{"formula": "the reaction CO2* → CO* + O* on Al-terminated θ-CuAl2(001)", "xc": "r²SCAN+rVV10//rev-vdW-DF2", "remark": "not checked against measurements", "reaction energy (each species adsorbed separately) [eV]": -0.55}
{"formula": "the reaction SiHCH3* → CH3* + SiH* on Si-terminated tetragonal WSi2(112)", "xc": "rev-vdW-DF2", "remark": "the surface itself rearranges", "C-Si distance in the transition state (breaking bond) [Å]": 2.10, "magnitude of the transition state's imaginary frequency (rigid slab) [cm-1]": 151, "net Bader charge on the adsorbate in the transition state [e]": -0.17, "zero-point correction to the forward barrier [eV]": -0.05}
{"formula": "amorphous InGaZnO4", "case": "O atom (bonded to 1 In and 2 Ga; 3.51 Å from the defect) at an O vacancy (charge 0; the missing O was bonded to 2 In and 2 Zn; nearest metals In at 1.4 Å, Zn at 1.8 Å, In at 2.4 Å, Zn at 2.8 Å and In at 3.8 Å)", "xc": "r2SCAN", "remark": "not checked against measurements; a learned potential made the glass; with the core hole its sign may differ", "initial-state O 1s binding-energy shift (relative to its element's mean in the defect-free film) [eV]": 0.13, "initial-state O 1s binding-energy shift (relative to the same atom without the defect) [eV]": -0.05}
{"formula": "cubic gallium arsenide", "case": "Si interstitial defect, charge +2, no free-carrier scattering, 1e20 defects/cm³", "xc": "PBEsol (partly with r²SCAN force constants) + T-matrix and Boltzmann transport", "remark": "the same calculation in r2SCAN missed its lab check on dopants that give free carriers; the defect's scattering is probably a little low; from a small supercell, whose images affect the defect strongly", "lattice thermal conductivity at 200 K [W/(m K)]": 35.1, "lattice thermal conductivity at 400 K [W/(m K)]": 18.5, "lattice thermal conductivity at 600 K [W/(m K)]": 12.5}
{"formula": "vacancy-containing CaTiO₃ perovskite (1 Ti-site and 2 O-site vacancies in 8 formula units)", "case": "lowest arrangement found, stress-free, space group P1, pseudocubic axes a ≤ b ≤ c", "xc": "PBEsol on r²SCAN+rVV10 geometries", "remark": "this method missed its lab check", "optical permittivity along a": 5.32, "optical permittivity along b": 5.38, "optical permittivity along c": 5.36}
{"formula": "rhodium (Rh)", "sg": "#225", "case": "under a constant hydrostatic tension of 2 GPa, in tension along [100], other stresses relaxed, stress and strain counted from the hydrostatic state", "xc": "r2SCAN", "remark": "run without spin, though a magnetic state lies lower at the highest stress; past the first instability in r2SCAN", "transverse strain (along [010], at 27.5% tensile strain) [%]": -5.8, "transverse strain (along [010], at 30% tensile strain) [%]": -6.2, "transverse strain (along [010], at 32.5% tensile strain) [%]": -6.5, "transverse strain (along [010], at 35% tensile strain) [%]": -6.7}
{"formula": "interstitial-type O defect near the boundary of a SiO₂ layer on Si₃N₄", "case": "0.5 Å into the amorphous Si3N4 from interface 1, bonded to 2 Si at charge +1, bonded to 2 Si at charge -2, Fermi level at the VBM of amorphous Si3N4, against O2 molecules", "xc": "r2SCAN", "remark": "one site in one model; not checked against measurements", "formation energy (charge +1) [eV]": -0.66, "formation energy (charge 0) [eV]": -0.92}
{"formula": "zinc-blende indium arsenide", "case": "Li interstitial defect, charge +1, no free-carrier scattering", "xc": "r²SCAN + T-matrix and Boltzmann transport", "remark": "this method missed its lab check on dopants that give free carriers; the defect's scattering is probably a little low; the host's gap nearly or wholly closes in this functional", "threshold defect concentration (lowering the lattice thermal conductivity at 300 K by 10%) [cm⁻³]": 4.5e+19, "threshold defect concentration (lowering the lattice thermal conductivity at 300 K by 50%) [cm⁻³]": 9.6e+20}
{"formula": "gaseous Al(NEtMe)2", "case": "name: bis(ethylmethylamido)aluminium", "xc": "ωB97X-D3(BJ)", "Al-N distance (center to ligand) [Å]": 1.794, "N-Al-N angle [degrees]": 121}
{"formula": "rutile GeO2", "sg": "P42/mnm", "case": "F on O's site next to N on O's site, charge 0", "xc": "r2SCAN", "Bader charge of Ge (mean over 2 atoms 1.5 Å from the defect's centre) [e]": 2.50, "Bader charge of O (mean over 4 atoms 2.4 Å from the defect's centre) [e]": -1.29, "Bader charge of Ge (one atom 3.1 Å from the defect's centre) [e]": 2.52, "Bader charge of Ge (one atom 3.2 Å from the defect's centre) [e]": 2.60, "Bader charge of O (mean over 4 atoms 3.6 Å from the defect's centre) [e]": -1.29, "Bader charge of O (mean over 4 atoms 3.7 Å from the defect's centre) [e]": -1.30}
{"formula": "non-crystalline Si₃N₄ with 4.3 surface NH₂ and 4.3 surface NH per square nanometer", "case": "reaction AlH3(NMe3) → AlH3* + NMe3 (AlH3(NMe3) = trihydrido(trimethylamine)aluminium), 1.16 nm² cell, gas at 10 Pa", "xc": "transition-state theory on rev-vdW-DF2//r²SCAN+rVV10", "remark": "this method missed its lab check on sticking probabilities; its edge-sharing tetrahedra may be unusually reactive; one patch of a glass that a learned potential made; the saddle may be that of another motion; the slab has a lower form", "log10 of the net rate per site in s⁻¹, ignoring competing reactions (150 °C)": 4.4, "log10 of the net rate per site in s⁻¹, ignoring competing reactions (250 °C)": 4.4, "log10 of the net rate per site in s⁻¹, ignoring competing reactions (350 °C)": 4.2, "log10 of the net rate per site in s⁻¹, ignoring competing reactions (450 °C)": 4.0}
{"formula": "Nb-doped antipolar o-Hf₀.₅Zr₀.₅O₂ (Pbca) with 12.5% Nb and 3.12% compensating vacancies, both as fractions of the cation sites", "case": "stress-free, one quasi-random Zr14Hf13Nb4O64 cell", "xc": "PBEsol", "remark": "not checked against measurements", "energy relative to the polar Pca21 phase [meV per formula unit]": -9.7}
{"formula": "substitutional defect Ge_Ga in an unsupported GaS sheet one monolayer thick", "xc": "HSE06", "remark": "such values missed their lab check", "transition level above valence band (+1/0) [eV]": 2.17, "transition level below conduction band (+1/0) [eV]": 1.07, "transition level relative to the vacuum level (+1/0) [eV]": -4.60, "transition level above valence band (0/-1) [eV]": 2.50, "transition level below conduction band (0/-1) [eV]": 0.74, "transition level relative to the vacuum level (0/-1) [eV]": -4.28}
{"formula": "Si(OH)F₂–OH in an aqueous environment", "case": "before any attack on the bond shown by the dash", "xc": "B3LYP-D4/C-PCM", "Si-O distance (bond to the leaving group) [Å]": 1.606}
{"formula": "4H-SiC", "sg": "P63mc", "case": "As on Si's site next to O on C's site, in its lowest form at each charge", "xc": "HSE06", "remark": "the pair may not be bound; not checked against measurements", "change in formation energy at a hydrostatic volume change of -1.5% (charge +3, Fermi level at the valence band top) [meV]": 39, "change in formation energy at a hydrostatic volume change of +1.5% (charge +3, Fermi level at the valence band top) [meV]": -38, "change in formation energy at -2% biaxial strain in the (001) plane (charge +3, Fermi level at the valence band top) [meV]": 252}
{"formula": "one K atom on free-standing pristine monolayer h-BN", "xc": "r²SCAN+rVV10", "remark": "this method missed its lab check", "binding energy (at its deepest site, against the free atom, positive if bound) [eV]": 0.19, "energy relative to the free atom (at the transition state for passing through) [eV]": 10.88, "energy relative to bulk K (at its deepest site) [eV]": 0.73, "energy relative to bulk K (at the transition state for passing through) [eV]": 11.80}
{"formula": "bare NiSi (010) substrate (Pnma axes, b < a, c)", "case": "surface Si atom (bonded to 4 Ni and Si, and to C of the adsorbate; 0.2 Å above the adsorbate-free surface's top heavy atom) beside reacted AlMe2(OiPr) (split into C4H10AlO (on Ni and Si) and CH3 (on Si)), coverage 0.44 per nm²", "xc": "RPBE ΔSCF on r²SCAN+rVV10 geometries", "remark": "its lab check passed, but had no case like this; the thin slab distorts; the surface is metastable, as it has a lower form; other products may be lower", "core-level Si 2p3/2 binding energy (from the Fermi level, calibrated to one measured line) [eV]": 99.42, "core-level Si 2p3/2 binding-energy shift (relative to the substrate's own line) [eV]": -0.26}
{"formula": "reaction of HF with Si(OH)₃–NHBH₂ (model compound for SiBN) that cleaves the Si–N linkage in aqueous solution", "case": "3 further explicit waters, etchant at 1 mol/L, associative path", "xc": "LC-ωPBE-D3(BJ)/SMD//B3LYP-D4", "remark": "this method missed its lab check; the change with temperature is unreliable; ωB97M-V's Si-N barriers are far below those from measured etch rates", "log10 of the Eyring rate per bond in s⁻¹ (80 °C, 1 mol/L of etchant)": 0.5}
{"formula": "the gas-phase reaction Zn(NiPr2)2 → Zn(NHiPr)(NiPr2) + propene", "xc": "transition-state theory on CCSD(T)//PBE0-D3(BJ)", "remark": "not checked against measurements", "log10 of the high-pressure rate constant in s⁻¹ (200 °C)": -14.9, "log10 of the high-pressure rate constant in s⁻¹ (300 °C)": -9.9, "log10 of the high-pressure rate constant in s⁻¹ (400 °C)": -6.3}
{"formula": "amorphous Ta₂O₅ with 4.7×10¹⁴ OH/cm²", "case": "reaction HfCp2Me2 → Hf(C5H5)2Me* + Me* (HfCp2Me2 = bis(cyclopentadienyl)dimethylhafnium), 1.27 nm² cell, gas at 10 Pa", "xc": "transition-state theory on HSE06-D3(BJ)//r²SCAN+rVV10", "remark": "r2SCAN+rVV10 missed its lab check on sticking probabilities; one patch of a glass that a learned potential made; the slab has a lower form; with estimated vibrations", "log10 of the rate constant of the reaction from the adsorbed state in s⁻¹ (250 °C)": 4.7}
{"formula": "tetragonal (P42/nmc) ZrO2 with Y on 12.5% of the cation sites, Si on 6.25% of the cation sites and compensating vacancies on 3.12% of the O sites", "case": "stress-free, one quasi-random Zr26Y4Si2O62 cell", "xc": "LDA", "remark": "not checked against measurements", "computed band gap (counting any defect levels) [eV]": 3.92}
{"formula": "gas-phase dissociation Mo(CO)2(CNMe) → Mo(CO)2 + CNMe", "case": "CNMe: methyl isocyanide", "xc": "PBE0-D3(BJ)//ωB97X-D3(BJ)", "remark": "not checked against measurements; a ground state's spin is unsure", "bond dissociation energy at 0 K [eV]": 2.63}
{"formula": "gaseous IrBr", "case": "name: iridium monobromide", "xc": "B2GP-PLYP-D3(BJ)//ωB97X-D3(BJ)", "remark": "not checked against measurements", "vertical ionization energy [eV]": 8.88, "adiabatic ionization energy [eV]": 8.84}
{"formula": "NiCl₂(10-14) slab with one more NiCl₂ unit", "case": "reaction Ni* + 2 Cl* + CH4(g) → NiCl(CH3)(g) + HCl(g) at the added Ni atom (originally bonded to 4 Cl), 1.44 nm² cell", "xc": "rev-vdW-DF2//r²SCAN+rVV10", "remark": "r2SCAN+rVV10 missed its lab check on which materials etch", "overall reaction energy per atom removed [eV]": 2.89}
{"formula": "electron-induced dipolar dissociation of gaseous SF₂Cl into F⁻ and SFCl⁺", "xc": "r²SCAN-D4//ωB97X-D3(BJ)", "remark": "not checked against measurements", "thermochemical threshold energy at 0 K [eV]": 8.67}
{"formula": "Al₃Pt₂", "sg": "#164", "xc": "r²SCAN+SOC + Boltzmann transport", "remark": "the same calculation in r2SCAN missed its lab check", "phonon-limited resistivity at 673 K (along a) [μΩ cm]": 13.7, "phonon-limited resistivity at 673 K (along c) [μΩ cm]": 28.0, "phonon-limited resistivity at 673 K (averaged over directions) [μΩ cm]": 16.5}
{"formula": "the gas-phase dissociative ionization e⁻ + SnFI3 → SnFI2⁺ + I + 2 e⁻", "xc": "CCSD(T)//ωB97X-D3(BJ)", "remark": "not checked against measurements", "thermochemical threshold energy at 0 K [eV]": 10.45}
{"formula": "loss of Cl⁻ from SnH₂Cl on gas-phase electron attachment to leave neutral SnH₂", "xc": "ωB97M-V//ωB97X-D3(BJ)", "remark": "not checked against measurements", "thermochemical threshold energy at 0 K [eV]": -0.73}
{"formula": "monoclinic HfO2", "sg": "P21/c", "case": "Re on Hf's site, net spin 1 μB at charge -2 and 0 μB at charge -3, in a metastable form at charge -2", "xc": "HISS", "remark": "one charge is never the lowest (negative U); the host also self-traps holes; such values missed their lab check", "emission width at 0 K (hole capture at charge -3) [eV]": 0.50}
{"formula": "homogeneous gas-phase ligand metathesis In(CH₃)₃ + SiH₃N(CH₃)₂ → In(N(CH₃)₂)(CH₃)₂ + SiH₃CH₃", "xc": "PW6B95-D3(BJ)//ωB97X-D3(BJ)", "remark": "not checked against measurements", "activation enthalpy at 298 K (from separated reactants, singlet path) [kJ/mol]": 59.0}
{"formula": "gaseous MoCl4(NEtMe)", "case": "name: tetrachloro(ethylmethylamido)molybdenum", "xc": "ωB97M-V//ωB97X-D3(BJ)", "remark": "not checked against measurements; the ion is at best metastable", "adiabatic ionization energy [eV]": 8.50}
{"formula": "non-polar orthorhombic (Pbcn) HfO2 with Nd on 6.25% of the cation sites and compensating vacancies on 1.56% of the O sites", "case": "stress-free, one quasi-random Hf30Nd2O63 cell", "xc": "r²SCAN+rVV10", "volume per cation site [Å³]": 36.54}